Computed values

formula & case & method & remark & result \\
\hline
amorphous gallium-zinc oxide (5:1 Ga:Zn) & Zn atom (bonded to 5 O; 3.09 Å from the defect) at interstitial H (charge +1; as a hydroxyl; nearest metals Ga at 2.5 Å, Ga at 2.5 Å, Ga at 2.8 Å, Zn at 3.1 Å and Zn at 3.3 Å) & r²SCAN & not checked against measurements; a learned potential made the glass; without the cell's charged background, about 0.2 eV higher per unit of positive charge; with the core hole its sign may differ & initial-state ΔBE(Zn 1s) vs. the Zn mean in the defect-free film 0.11 eV; Zn 1s binding energy shift without final-state effects, relative to the same atom in the absence of the defect 0.17 eV \\
amorphous gallium-zinc oxide (1:2 Ga:Zn) & Zn atom (neighbours O at 1.95, 1.95 and 2.05 Å; H at 1.75 Å; nearest metal Zn at 2.86 Å; 1.75 Å from the defect) at interstitial H (charge -1; as H on metal; nearest metals Zn at 1.7 Å, Zn at 1.8 Å, Zn at 1.9 Å, Zn at 2.6 Å and Zn at 3.3 Å) & r²SCAN & not checked against measurements; a learned potential made the glass; usually not the lowest form at this charge; without the cell's charged background, about 0.2 eV higher per unit of positive charge; with the core hole its sign may differ & initial-state ΔBE(Zn 1s) vs. the Zn mean in the defect-free film 0.69 eV; Zn 1s binding energy shift without final-state effects, relative to the same atom in the absence of the defect 0.49 eV \\
a-InGaZnO (In:Ga:Zn = 2:1:3) & Zn atom (bonded to 4 O; 2.14 Å from the defect) at an O vacancy holding one H (charge +1; as H on metal; the missing O was bonded to 1 Ga and 2 Zn; nearest metals Ga at 1.8 Å, Zn at 1.9 Å, Zn at 2.1 Å, Zn at 2.9 Å and Ga at 3.3 Å) & r²SCAN & not checked against measurements; a learned potential made the glass; without the cell's charged background, about 0.2 eV higher per unit of positive charge; with the core hole its sign may differ & initial-state ΔBE(Zn 1s) vs. the Zn mean in the defect-free film 0.33 eV; Zn 1s binding energy shift without final-state effects, relative to the same atom in the absence of the defect 0.53 eV \\
a-InGaZnO (In:Ga:Zn = 1:1:4) & Zn atom (neighbours O at 1.89, 1.95, 2.09 and 2.14 Å; nearest metal Zn at 2.73 Å), quenched, defect-free, sample ID 5 & r²SCAN & not checked against measurements; a learned potential made the glass & initial-state ΔBE(Zn 1s) vs. the Zn mean in the defect-free film 0.34 eV \\
a-InGaZnO (In:Ga:Zn = 1:3:6) & Zn atom (bonded to 4 O; 2.60 Å from the defect) at an O vacancy with one H 2.9 Å away (charge -1; as H on metal; the missing O was bonded to 1 Ga and 3 Zn; the metals nearest to the vacant site are Zn at 1.7 Å, Ga at 1.7 Å, Zn at 1.7 Å, Zn at 2.6 Å and Zn at 2.9 Å) & r²SCAN & not checked against measurements; a learned potential made the glass; metals trap two of the electrons, and in HSE06 such forms are almost never as stable as charge +1; without the cell's charged background, about 0.2 eV higher per unit of positive charge; with the core hole its sign may differ & initial-state ΔBE(Zn 1s) vs. the Zn mean in the defect-free film 0.59 eV; Zn 1s binding energy shift without final-state effects, relative to the same atom in the absence of the defect 0.21 eV \\
amorphous Ga-Zn oxide (Ga:Zn = 1:1) & Zn atom (bonded to 3 O and 1 H; to 4 O without the defect; 1.77 Å from the defect) at an O vacancy holding two H (charge 0; as two H on metals; the missing O was bonded to 1 Ga and 2 Zn; nearest metals Ga at 1.8 Å, Zn at 2.0 Å, Zn at 2.1 Å, Zn at 2.8 Å and Zn at 3.7 Å) & r²SCAN & not checked against measurements; a learned potential made the glass; with the core hole its sign may differ & initial-state ΔBE(Zn 1s) vs. the Zn mean in the defect-free film 0.34 eV; Zn 1s binding energy shift without final-state effects, relative to the same atom in the absence of the defect 0.91 eV \\
amorphous indium-zinc oxide (5:1 In:Zn) & Zn atom (bonded to 5 O; 2.87 Å from the defect) at an O vacancy with one H 3.7 Å away (charge -1; as H on metal; the missing O was bonded to 3 In; the metals nearest to the vacant site are In at 1.9 Å, In at 2.0 Å, In at 2.4 Å, In at 2.7 Å and Zn at 4.0 Å) & r²SCAN & not checked against measurements; a learned potential made the glass; the structure isn't a minimum in HSE06; it may ionize in a larger cell; metals trap two of the electrons, and in HSE06 such forms are almost never as stable as charge +1; without the cell's charged background, about 0.2 eV higher per unit of positive charge; with the core hole its sign may differ & initial-state ΔBE(Zn 1s) vs. the Zn mean in the defect-free film -0.07 eV; Zn 1s binding energy shift without final-state effects, relative to the same atom in the absence of the defect 0.04 eV \\
amorphous In-Ga-Zn oxide (In:Ga:Zn = 1:4:1) & Zn atom (neighbours O at 2.00, 2.01, 2.03, 2.08 and 2.31 Å; nearest metal Zn at 2.88 Å), defect-free, quenched sample 3 & r²SCAN & not checked against measurements; a learned potential made the glass & initial-state ΔBE(Zn 1s) vs. the Zn mean in the defect-free film 0.04 eV \\
amorphous In-Zn oxide (In:Zn = 1:3) & Zn atom (bonded to 3 O; to 4 O without the defect; 2.26 Å from the defect) at an O vacancy holding one H (charge -1; as H on metal; the missing O was bonded to 1 In and 3 Zn; nearest metals Zn at 1.5 Å, Zn at 1.9 Å, In at 2.2 Å, Zn at 2.7 Å and Zn at 2.9 Å) & r²SCAN & not checked against measurements; a learned potential made the glass; it may ionize in a larger cell; metals trap two of the electrons, and in HSE06 such forms are almost never as stable as charge +1; without the cell's charged background, about 0.2 eV higher per unit of positive charge; with the core hole its sign may differ & initial-state ΔBE(Zn 1s) vs. the Zn mean in the defect-free film 0.25 eV; Zn 1s binding energy shift without final-state effects, relative to the same atom in the absence of the defect 0.18 eV \\
a-InGaZnO (In:Ga:Zn = 5:1:3) & Zn atom (neighbours O at 1.90, 1.97 and 1.99 Å; H at 1.66 Å; nearest metal Zn at 2.63 Å; 1.66 Å from the defect) at an O vacancy holding one H (charge +1; as H on metal; the missing O was bonded to 2 In and 2 Zn; nearest metals Zn at 1.8 Å, In at 2.2 Å, In at 2.2 Å, Zn at 2.9 Å and Zn at 3.5 Å) & r²SCAN & not checked against measurements; a learned potential made the glass; without the cell's charged background, about 0.2 eV higher per unit of positive charge; with the core hole its sign may differ & initial-state ΔBE(Zn 1s) vs. the Zn mean in the defect-free film 0.77 eV; Zn 1s binding energy shift without final-state effects, relative to the same atom in the absence of the defect 0.86 eV \\
amorphous indium-zinc oxide (1:2 In:Zn) & Zn atom (with a share of the trapped electrons; neighbours O at 1.94, 1.97 and 2.07 Å; nearest metal Zn at 2.51 Å; 1.54 Å from the defect) at an O vacancy (charge 0; the missing O was bonded to 2 In and 2 Zn; nearest metals Zn at 1.5 Å, Zn at 1.6 Å, In at 2.3 Å, In at 2.6 Å and Zn at 2.9 Å) & r²SCAN & not checked against measurements; a learned potential made the glass; with the core hole its sign may differ & initial-state ΔBE(Zn 1s) vs. the Zn mean in the defect-free film 1.04 eV; Zn 1s binding energy shift without final-state effects, relative to the same atom in the absence of the defect 0.76 eV \\
a-InGaZnO (In:Ga:Zn = 2:3:1) & Zn atom (bonded to 4 O; to 3 O without the defect; 2.38 Å from the defect) at interstitial H (charge -1; as a hydroxyl; nearest metals Zn at 2.4 Å, Zn at 2.5 Å, In at 2.6 Å, Ga at 2.9 Å and Ga at 3.3 Å) & r²SCAN & not checked against measurements; a learned potential made the glass; metals trap two of the electrons, and in HSE06 such forms are almost never as stable as charge +1; includes a lasting rearrangement of the glass; without the cell's charged background, about 0.2 eV higher per unit of positive charge; with the core hole its sign may differ & initial-state ΔBE(Zn 1s) vs. the Zn mean in the defect-free film -0.83 eV; Zn 1s binding energy shift without final-state effects, relative to the same atom in the absence of the defect -0.95 eV \\
amorphous indium-zinc oxide (1:5 In:Zn) & Zn atom (bonded to 5 O; to 4 O without the defect; 2.41 Å from the defect) at interstitial H (charge -1; as a hydroxyl; nearest metals Zn at 2.4 Å, Zn at 2.4 Å, Zn at 2.7 Å, Zn at 2.7 Å and Zn at 3.0 Å) & r²SCAN & not checked against measurements; a learned potential made the glass; it may ionize in a larger cell; metals trap two of the electrons, and in HSE06 such forms are almost never as stable as charge +1; includes a lasting rearrangement of the glass; without the cell's charged background, about 0.2 eV higher per unit of positive charge; with the core hole its sign may differ & initial-state ΔBE(Zn 1s) vs. the Zn mean in the defect-free film -0.20 eV; Zn 1s binding energy shift without final-state effects, relative to the same atom in the absence of the defect 0.05 eV \\
amorphous Ga-Zn oxide (Ga:Zn = 2:1) & Zn atom (bonded to 4 O; 3.92 Å from the defect) at an O vacancy (charge 0; the missing O was bonded to 2 Ga and 1 Zn; nearest metals Zn at 1.5 Å, Ga at 1.6 Å, Ga at 1.8 Å, Ga at 3.1 Å and Ga at 3.3 Å) & r²SCAN & not checked against measurements; a learned potential made the glass; with the core hole its sign may differ & initial-state ΔBE(Zn 1s) vs. the Zn mean in the defect-free film 0.01 eV; Zn 1s binding energy shift without final-state effects, relative to the same atom in the absence of the defect -0.30 eV \\
a-InGaZnO (In:Ga:Zn = 4:2:3) & Zn atom (bonded to 3 O; to 4 O without the defect; 3.77 Å from the defect) at an O vacancy with one H 2.7 Å away (charge -1; as H on metal; the missing O was bonded to 1 In, 1 Ga and 1 Zn; the metals nearest to the vacant site are Zn at 1.8 Å, In at 1.8 Å, In at 2.8 Å, In at 2.9 Å and Ga at 3.1 Å) & r²SCAN & not checked against measurements; a learned potential made the glass; metals trap two of the electrons, and in HSE06 such forms are almost never as stable as charge +1; without the cell's charged background, about 0.2 eV higher per unit of positive charge; with the core hole its sign may differ & initial-state ΔBE(Zn 1s) vs. the Zn mean in the defect-free film 0.71 eV; Zn 1s binding energy shift without final-state effects, relative to the same atom in the absence of the defect 0.36 eV \\